DFT results

With DFT-HSE06, we obtain for neutral O_i in BaPtSnGe2 (I4mm, no. 107) (supercell size: 25 atoms, reference: pure elements) (remark: doubtful: it includes the strain energy of another functional's geometry) an E_f of -2.1 eV.

With TASK, we obtain for Cs2LiMnH6 (P-3m1) (remark: doubtful: the moment doesn't fit the electron count, so bands are partly filled on this k-mesh) a largest single-site spin moment (m_max) of 3.152 Bohr magnetons.

Calculations on Sc2Cu2Hf2AsS7 (P1) (close pair) with DFT-PBEsol (remark: doubtful) yield a defect–defect interaction energy (negative if attractive) of -0.827 eV.

Calculations on Cd substituting for Mn in YMn3Al4O12 (Im-3) (1 in 6) with DFT-PBEsol (remark: not the ground state) yield a largest single-site spin moment (m_max) of 3.622 Bohr magnetons.

Calculations on neutral Cu_i in ordered Mg0.75Zn0.25O (Imm2, no. 44) (supercell size: 32 atoms, reference: pure elements) with DFT-PBEsol yield an E_f of 4.9 eV.

With DFT-r2SCAN, we obtain for Cu2PSe4 (I-42m, no. 121) a cell parameter a of 5.668 angstrom, a lattice constant c of 9.807 angstrom, a density of 4.995 g/cm^3, an average nearest-neighbour interatomic distance of 2.281 angstrom and a shortest interatomic distance of 2.241 angstrom.

With DFT-r2SCAN, we obtain for SrSc2O4 (Cmcm, no. 63) an E_form of -3.7 eV/atom.

Calculations on N_O in Ba2FeNbO6 (Fm-3m, no. 225) (1-in-24 replacement) with DFT-r2SCAN (remark: not the ground state) yield a ΔE_sub of 4.8 eV.

Calculations on ScHfTi2Sb2 (I4mm, no. 107) with DFT-PBEsol yield a density of states N(E) averaged over approximately E_F ± 0.4 eV of 0.821 states/eV per atom.

Calculations on P_Se (6-fold site) in Rb2BaSn2Se4 (C2/m, no. 12) (1-in-12 replacement) with MS1 (remark: doubtful: it includes the strain energy of another functional's geometry) yield a ΔE_sub of 1.9 eV.

With HISS+SOC, we obtain for a (001) slab of Pb2HgS3 (C2/m, no. 12) (t_film = 12.0 Å) a calculated energy band gap of 1.7 eV.

Calculations on neutral V_Ta in TiTaCu2Ge4 (P4mm, no. 99) (32 atoms per supercell) with DFT (LDA) yield a density of states N(E) averaged over approximately E_F ± 0.4 eV of 0.382 states/eV per atom.

Calculations on a (110) slab of LaPt (Fm-3m, no. 225) (t_film = 4.2 Å) with r2SCAN+SOC yield a density of states N(E) averaged over approximately E_F ± 0.2 eV of 0.941 states/eV per atom.

Calculations on neutral V_In in a sheet of InNbO3 (30 atoms per supercell) with MS0 yield an ionization energy of 5.7 eV.

Calculations on Si_Ga in Hf3Ta2Ga3 (P6_3/mcm, no. 193) (1-in-12 replacement) with AM05 (remark: doubtful: it includes the strain energy of another functional's geometry) yield a ΔE_sub of -1.1 eV.

Calculations on I substituting for Te in VSiTe (P4/nmm) (1 in 8) with optPBE-vdW yield a density of states N(E) averaged over approximately E_F ± 0.4 eV of 0.655 states/eV per atom.

With PET-OMat-S (machine-learned potential), we obtain for Sc6GeTe5 (C2/m, no. 12) a θ_D from elastic constants of 263.2 K.

Calculations on a (010) slab of GaAlAsSb (Pmm2, no. 25) (t_film = 18.8 Å) with DFT-r2SCAN yield a conduction band minimum below the vacuum level of 4.1 eV.

With DFT-r2SCAN, we obtain for neutral V_In (6-fold site) in SnGeIn4Se8 (R3m, no. 160) (28 atoms per supercell) a density of states N(E) averaged over approximately E_F ± 0.4 eV of 0.210 states/eV per atom.

Calculations on SrPt3Ga4 (P4/mmm) with rVV10 (remark: doubtful: it includes the strain energy of another functional's geometry) yield an E_form of -0.7 eV/atom.

With DFT-r2SCAN, we obtain for Zn substituting for Pd in δ-Pd2Al3 (P-3m1) (1 in 18) a cell parameter a of 4.228 angstrom, a lattice constant c of 5.146 angstrom, an average distance from the impurity site to the 11 nearest atoms of 2.714 angstrom and a per-atom volume change ΔV/V_0 of 0.184 %.

With DFT-PBEsol, we obtain for a (010) slab of Cd2Hg3S3Se2 (Imm2, no. 44) (t_film = 8.5 Å) a conduction band minimum below the vacuum level of 4.7 eV.

Calculations on neutral Ge_C (site 7 of 7) in Sn2Si6C7Ge (R3m, no. 160) (48 atoms per supercell) with DFT-r2SCAN yield a density of states N(E) averaged over approximately E_F ± 0.4 eV of 0.091 states/eV per atom.

With PET-OMat-S+D3(BJ) (machine-learned potential), we obtain for La8Te3S9 (C2) a volume per atom of 32 Å^3/atom.

Calculations on a 2D sheet of In2SSe2 (C2/m, no. 12) (2-layer stack) with rVV10 yield an ionization energy of 6.2 eV.

With r2SCAN+SOC, we obtain for neutral Au_Br in K2AuBr4 (P4/mmm, no. 123) (28 atoms per supercell) a density of states N(E) averaged over approximately E_F ± 0.4 eV of 0.179 states/eV per atom.

With DFT-r2SCAN, we obtain for a (110) film of Cs2TlVF6 (about 13 Å thick, with Br for the outermost F) an ionization energy of 5.2 eV.

With HISS, we obtain for neutral Co_Al (8-fold site) in Co2PtNi2Al3 (Cmmm, no. 65) (32 atoms per supercell) a density of states N(E) averaged over approximately E_F ± 0.4 eV of 0.267 states/eV per atom, a spin polarization near the Fermi level of -6.70 %, a net magnetic moment of the simulation cell (spin only) of 16.95 Bohr magnetons and a largest single-site spin moment (m_max) of 2.168 Bohr magnetons.

Calculations on neutral V_Pd (site 3 of 5) in Pd12AuIn3 (P4/mmm, no. 123) (32 atoms per supercell) with DFT-PBEsol yield a density of states N(E) averaged over approximately E_F ± 0.4 eV of 0.800 states/eV per atom.

Calculations on Ba2SO5 (C2) with MACE-MPA-0 (machine-learned potential) yield a highest zone-center phonon frequency of the computed cell of 812.7 cm⁻¹.

Calculations on Zr substituting for Ta in TaW4Mo (P21/m) (1 in 4) with HSE12 yield a density of states N(E) averaged over approximately E_F ± 0.4 eV of 0.309 states/eV per atom.

With r2SCAN+D4, we obtain for a (100) slab of Na4InBr5 (I4/m, no. 87) (t_film = 9.6 Å) an ionization energy of 5.1 eV.